DFT results

r²SCAN gives intermetallic LuMn5Bi6 [C2/m] a theoretical electronic band gap of 0.00 eV.

r²SCAN predicts that Rb2WAs2 (rubidium tungsten arsenide) [Ibam] has a theoretical electronic band gap of 0.17 eV.